## PdSiSe$_3$ (C2/m)
mTASK results
onset of strong absorption (10 per μm): 2.191 eV
reflectance at 589 nm: 29.60 %
refractive index at 589 nm: 3.358
extinction coefficient at 589 nm: 0.295
refractive index at 193 nm: 2.588
extinction coefficient at 193 nm: 1.289

## Cr$_2$FeSrO$_8$ (P-3m1), neutral O vacancy (1-fold site), vs. pure elements, 36 atoms/cell
HSE06 results
remark: doubtful: it includes the strain energy of another functional's geometry
defect formation energy: 1.6 eV

## In$_4$TeSe$_2$S (Pm)
LDA results
theoretical gap between filled and empty levels: 0.132 eV

## Ca8PN4 (F-43m)
HISS results
remark: doubtful: the average over energy may be far from the value at the Fermi level itself, and can even change the other way
density of states within about 0.4 eV of the Fermi level: 0.194 states/eV per atom

## Ga$_3$Ni$_2$Ca$_3$ (C2/m)
PBEsol results
theoretical band gap: 0.0 eV

## Cs$_2$GeF$_2$Cl$_4$ (I4/mmm), Ga substitutional on Ge, 1 out of 4
HSE06 results
theoretical widest gap near the Fermi level: 4.202 eV
theoretical gap between filled and empty levels: 0.000 eV
largest spin moment on one atom: 0.166 μB

## LaVO3 (Pnma), (100) surface, 11.0 Å film
HSE06 results
remark: not the ground state; doubtful
electron affinity: 2.2 eV

## Sc$_3$C$_2$Sb (P6$_3$/mmc), neutral Sc vacancy (3-fold site), vs. pure elements, 36 atoms/cell
r²SCAN+SOC results
remark: doubtful: it includes the strain energy of another functional's geometry
defect formation energy: 6.2 eV

## Ti2PdCu2 (P4/nmm)
GAM results
density of states within about 0.4 eV of the Fermi level: 0.656 states/eV per atom

## Al$_2$InIr$_3$ (P4/mmm), Si substitutional on In, 1 out of 4
WC results
remark: doubtful
density of states within about 0.4 eV of the Fermi level: 0.243 states/eV per atom

## La4IrPdTe2 (P2/m), neutral C interstitial, 32-atom cell, from the pure elements
vdW-DF2 results
remark: doubtful: it includes the strain energy of another functional's geometry
defect formation energy: 1.8 eV

## AuCsTe, (001) film, ~14 Å thick
r²SCAN results
ionization energy: 3.6 eV

## (010)-oriented VRbO$_3$ surface (Pbcm), 22.6-Å-thick slab
PBEsol results
ionization energy: 6.2 eV

## PdRuF6 (R-3), Cr substituting for Ru, 1 in 4
LDA results
density of states within about 0.4 eV of the Fermi level: 0.665 states/eV per atom
spin polarisation near the Fermi level: -12.40 %
net spin moment of the cell: 2.049 μB
largest spin moment on one atom: 2.021 μB

## Al$_3$In$_3$As$_2$Sb$_4$ (Cm), Te substitutional on Sb (site 4 of 4), x_Te = 25%
r²SCAN results
lattice constant a: 19.31 Å
lattice constant b: 4.396 Å
lattice constant c: 8.935 Å
mean distance from the doped site to its 4 nearest neighbours: 2.854 Å
change in volume per atom: 1.976 %

## Ga$_3$Fe (P4$_2$/mnm)
HSE06 results
theoretical widest gap near the Fermi level: 0.926 eV
theoretical gap between filled and empty levels: 0.926 eV

## IrMnHf$_2$ (Fm-3m), Cu substitutional on Ir, 1 out of 8
rev-vdW-DF2 results
density of states within about 0.4 eV of the Fermi level: 0.367 states/eV per atom

## Ag$_3$IrSc$_4$ (R-3m), neutral Sc vacancy (next to 5 Ag, 3 Ir and 6 Sc), vs. pure elements, 32 atoms/cell
PET-OMat-S (machine-learned potential) results
defect formation energy: 2.1 eV

## (110)-oriented InZnZr$_4$ surface (C2/m), 14.5-Å-thick slab
r²SCAN results
work function: 3.7 eV

## RuPtNi2Al4 (P4/mmm), neutral Ni vacancy (site 1 of 2), 32-atom cell
HSE06 results
density of states within about 0.4 eV of the Fermi level: 0.276 states/eV per atom

## orthorhombic CdZn₂STeSe (I2₁2₁2₁, orthorhombic)
HSE06 results
energy of formation: -0.6 eV/atom

## SrTeF$_6$ (C2/m)
HSE06 results
theoretical band gap: 5.7 eV

## Pb4SnTe5 (Immm), (100) surface, 6.8 Å film
LDA results
remark: doubtful
work function: 4.5 eV

## PtCoSr$_3$O$_6$ (R-3c), Ga substitutional on Pt, 1 out of 4
PBEsol results
net spin moment of the cell: 13 μB
largest spin moment on one atom: 2.590 μB